Computed values

| Formula | Space group | System | Method | Remark | Result |
|---|---|---|---|---|---|
| 4H-SiC | P63mc | Pt on Si's site, 4H polytype, charge -2, spin 1, on the hexagonal site of Si, about C3v symmetry, nucleus: C with 4 Si at 1.87 to 1.91 Å, 4.8 Å from the atom with the most spin, mean of 3 alike | HSE06 | the ground state is unsure | carbon-13 contact hyperfine coupling 2.34 MHz; b(¹³C) (where A∥ = a + 2b) 0.45 MHz; spin-up minus spin-down electron count in the atom's Voronoi cell 0.007 electrons; spin-up minus spin-down p occupation in the atom's PAW sphere 0.003 electrons |
| gas-phase dissociation MnCp(CO)2(N2) → Mn(CO)2(N2) + Cp | - | - | ωB97M-V//ωB97X-D3(BJ) | not checked against measurements; the double hybrid and the other functionals disagree | energy required to break the bond at T = 0 K 4.25 eV |
| wurtzite AlN | P63mc | Mg on Al's site next to interstitial H, charge -1, spin 1/2, about Cs symmetry, nucleus: Mg with 4 N at 2.02 to 2.05 Å, part of the defect, 2.32 Å from the atom with the most spin | DD-PBE0 on HSE06 geometries | this charge is never the stable one | ²⁵Mg nuclear quadrupole coupling constant 2.30 MHz; spin-up minus spin-down electron count in the atom's Voronoi cell -0.002 electrons |
| the reaction CCO* → C2* + O* on Rh(111) precovered with 3.0 CHC per nm² | - | 1.01 nm² cell | rev-vdW-DF2 | - | d(C–O) at the transition state for the bond being cleaved 1.88 Å; ν_imag of the transition state (magnitude, slab frozen) 467 cm-1; q_ads(TS), net Bader charge -1.11 e; ZPE difference between transition state and initial state -0.08 eV |
| vapor-phase conversion of Sn(CH3)4 and OH into Sn(CH2)(CH3)3 and H2O by an abstraction mechanism | - | - | r2SCAN-D4//ωB97X-D3(BJ) | the same calculation in ωB97M-V missed its lab check on activation energies | 298 K activation enthalpy for the doublet channel measured from the separated-reactant asymptote -27.4 kJ mol⁻¹ |
| 4H-decorated Si vacancy near the Si2N2O/Si(001) interface | - | 3.5 angstroms inside the silicon from interface 1 | r²SCAN | one site in one model; a broken-symmetry spin state; not checked against measurements | binding energy against dissociation into 4 free H atoms (positive = bound), with charge 0 conserved 12.96 eV; energy released on binding 4 free H atoms, EF = E_VBM of Si 12.96 eV; E_bind (positive = bound) referenced to 4 H atoms in vacuum, EF = (E_VBM + E_CBM)/2 of Si 12.96 eV |
| CuAu-I ordered In0.5Ga0.5As | P-4m2 | complex formed by a Si-for-In substitution and a Zn-for-Ga substitution, In and Ga in alternate (001) planes (the real alloy is mostly random), charge 0, atom: As with 1 Si at 2.39 Å, 1 Ga at 2.52 Å, 1 Zn at 2.54 Å and 1 In at 2.65 Å, 2.4 Å from the defect | r2SCAN ΔSCF | such values missed their lab check; one k-point can split like atoms by about 0.3 eV | As 3d core-level binding energy shift from the defect-free crystal 0.18 eV; As 3d initial-state CLS vs. defect-free bulk 0.14 eV; final-state contribution to the As 3d core-level shift relative to the perfect crystal 0.04 eV |
| diamond cubic Si | Fd-3m | S on Si's site next to Te on Si's site, net spin 1 μB at charge +1 and 0 μB at charge 0 | DD-r2SCAN | depends on the cell's size; such barriers missed their lab check, and real ones can be far lower | ΔEb for e⁻ capture (Marcus), initial charge state +1 0.29 eV |
| Al3Sc | Pm-3m | interstitial C next to a vacancy of Sc | RPBE | not checked against measurements; probably only metastable against splitting into two defects | formation energy relative to the most stable C site in the extreme Al-rich limit, where a native defect has zero formation energy 0.20 eV; formation energy relative to the most stable C site in the extreme Sc-rich limit, where a native defect has zero formation energy 2.43 eV; defect formation energy relative to the lowest-energy C site, with chemical potentials halfway between their extremes 1.32 eV |
| threefold-coordinated Ga atom with one dangling bond and three N neighbours, near the interface between SiO2 and the polar faces of Al0.25Ga0.75N | - | 0.6 Å into the Al0.25Ga0.75N from interface 1, the metal face, (0001), of Al0.25Ga0.75N against SiO2, total charge 0, reaction: Ga-H → bare Ga + H on a nearby anion | RPBE | one path at one site in one model; the end is hardly a minimum; the products have a lower arrangement; not checked against measurements | energy of the final state relative to the initial state 1.90 eV |
| zincblende indium(III) phosphide | F-43m | As-for-In substitution, charge +1, spin 1/2, about Td symmetry, nucleus: As with 4 P at 2.45 to 2.47 Å, part of the defect, 2.45 Å from the atom with the most spin | PBEsol on HSE06 geometries | the isotropic part lacks core polarization; in a test radical the isotropic part was over 25% off the all-electron value | ⁷⁵As isotropic hfcc 2636 MHz; b(⁷⁵As) (anisotropic hf term, A∥ = a + 2b) 0.00 MHz |
| F_O defect in a-Ga-Zn-O (Ga/Zn = 1/1) | - | averaged over sites | HSE06 (relaxed in HSE06) | a learned potential made the glass; not checked against measurements | Fermi level, counted upwards from the conduction band minimum, at which the ion takes two electrons and parts into a neutral O vacancy and a distant ion (charge +1) 0.03 eV |